* triclinic C48H20Cl4 (space group P-1, no. 2): HSE06+D3(BJ) average electron effective mass 4.57 m₀